Computed values

[DFT (PBEsol)] Pb2Sn2S3Se in R-3m, (10-10) surface, 4.8 Å film: electron affinity = 4.07 eV
[DFT-LDA] Y-Ir-Ni compound Y2IrNi in Fm-3m, (110) slab, 11.9 Å thick film: density of states within about 0.2 eV of the Fermi level = 0.582 states/eV per atom
[OFR2] Mg5Sn2 in Ibam: density of states within about 0.4 eV of the Fermi level = 0.380 states/eV per atom
[LDA (VWN)] W-Fe compound WFe3 in Pm-3m, (111) slab, 6.2 Å thick film: net magnetic moment = 0.63 μB/atom
[DFT-LDA] BaMg4In8 in C2/m, neutral Mg interstitial, 26-atom cell (remark: doubtful): density of states within about 0.4 eV of the Fermi level = 0.384 states/eV per atom
[DFT-LDA] Zr2IBr5 in Amm2, neutral I-on-Br antisite (site 2 of 3), 32-atom cell, from the pure elements (remark: doubtful: it includes the strain energy of another functional's geometry): formation energy = 0.50 eV
[LDA (VWN)] Au-Ag-In compound Au3Ag6In2, (001)-oriented film, thickness: approx. 10 Å, indexing: ordered cell, substitution: Bi for outermost Ag (remark: doubtful): density of states within about 0.2 eV of the Fermi level = 0.298 states/eV per atom
[r2SCAN meta-GGA] W2TiSi2C5 in R3m, N on the C site (site 3 of 5), on 1 of 20 sublattice sites: density of states within about 0.4 eV of the Fermi level = 0.384 states/eV per atom
[DFT (PBEsol)] ordered Ba0.5Ca0.5CuSi in P-3m1: density of states within about 0.2 eV of the Fermi level = 0.696 states/eV per atom, shear modulus (Hill average) = 28.89 GPa, Young's modulus (Hill average) = 74.95 GPa, elastic constant C11 = 113.1 GPa, elastic constant C12 = 58.39 GPa, elastic constant C13 = 40.00 GPa
[r2SCAN meta-GGA] yttrium chromium carbide Y2Cr2C3 in C2/m, (010) slab, 5.0 Å thick film: work function = 3.75 eV
[r2SCAN meta-GGA] titanium platinum selenide TiPt3Se8 in P-3m1: density of states within about 0.4 eV of the Fermi level = 0.225 states/eV per atom
[r2SCAN meta-GGA] Ca3CdO2S2 in Pmm2 (remark: doubtful): hole mass (harmonic mean over directions) = 0.750 m_e